Computed values

Formula & Case & Functional & Remark & Result \\
\hline
the reaction Mo((CH3)3CN)2Cl2* + BH2* → Mo((CH3)3CN)2Cl* + BH2Cl* on Mo(110) & - & rev-vdW-DF2 & this method puts whole depositions too far uphill & energy of reaction with all species adsorbed separately 0.76 eV \\
reaction Ru(Me-amd)2(CO)2* + O* → Ru(CH3NC(CH3)NCH2)(Me-amd)(CO)2* + OH* on Ru(10-15) & Me-amd: N,N'-dimethylacetamidinate & optB88-vdW//rev-vdW-DF2 & this method puts whole depositions too far uphill & energy of reaction with all species adsorbed separately 0.13 eV \\
a-SiO$_2$ (4.1 OH/nm²) & reaction [C4H11O2Si]* + Ru(tmm)(CO)3 → [C4H11O2Si]Ru(tmm)(CO)2* + CO (Ru(tmm)(CO)3 = tricarbonyl(trimethylenemethane)ruthenium) at a full inhibitor layer of butyltrihydroxysilane (bound by Si(nBu)(OH)3 + H* → SiC4H11O2* + H2O; 2.8 per nm²), 1.45 nm² surface unit cell & r2SCAN+rVV10 & not checked against measurements; one patch of a glass that a learned potential made; the separated products may be too high; the slab has a lower form & E(separated products) − E(separated reactants) 0.93 eV \\